DFT results

Within r2SCAN, W3Fe5 (P4/mmm) (under 3 GPa) is found to have a unit cell dimension a of 2.980 Å, a unit-cell edge length c of 11.65 Å, a theoretical density of 13.33 g/cc, a ⟨d_NN⟩ of 2.537 Å, a shortest bond length from W to its first coordination sphere of 2.579 Å and a distance from tungsten to the furthest atom in its first coordination sphere of 3.033 Å. Within r2SCAN, Cs2ScInI4Br2 (P-1) is found to have a theoretical density of 4.161 g/cc, a ⟨d_NN⟩ of 3.022 Å, a unit cell dimension a of 8.148 Å, a lattice constant b of 8.385 Å, a unit-cell edge length c of 8.522 Å and a mean bond length between the Cs site and its 7 nearest neighbours of 3.986 Å. Within r2SCAN, Cs6Br5Cl (P-62m) is found to have a static relative permittivity of 5. Within r²SCAN+D3(BJ)-ATM+SOC, CsKGe2F6 (Pm) is found to have a volume per atom of 20 Å³/atom. zinc zirconate (R-3) was studied in rigid-ion Morse (force field), where its compression modulus equals 148 GPa. Within r2SCAN, NaRhF6 (R-3) ((0001) biaxial strain, ε_∥ = -2.4%, ε_⊥ = 0) (remark: without LO-TO splitting) is found to have a highest Γ-point phonon frequency of 653 cm^-1. Within AM05, Fe7Ga (I4/mmm) (-1.5% biaxial strain in the (110) plane) is found to have a magnetic moment of 2.1 μB per atom. ScGaAlN3 (I4mm) was studied in PBEsol, where its lowest q = 0 optical phonon frequency ν_opt (minus sign if imaginary) equals 136.7 cm^-1. BiSbV2O8 (P2) (+1.5% isotropic strain within the (100) plane) was studied in HSE06, where its calculated E_g equals 3.6 eV. Within MACE-MPA-0 (machine-learned potential), HfMn2Cu2Zn (Imm2) is found to have a formation energy from the elements of 0.0 eV atom⁻¹. NbPdZn2 (P4/mmm) was studied in PBEsol (remark: doubtful: it relaxed to a cell whose proportions differ from the given one's by over 8%), where its direction-averaged ρλ equals 12.40 10⁻¹⁶ Ω m², its basal-plane resistivity scaling figure of merit (ρ_0λ) equals 11.01 10⁻¹⁶ Ω m², its c-axis resistivity scaling figure of merit (ρ_0λ) equals 16.61 10⁻¹⁶ Ω m², its isotropic Poisson ratio (VRH) equals 0.354, its longitudinal sound velocity v_l (polycrystalline) equals 4.981 km/s and its shear sound speed (polycrystalline) equals 2.369 km/s. Ga4SeSTe4 (P1) was studied in GAM, where its formation energy from the elements equals -0.4 eV atom⁻¹.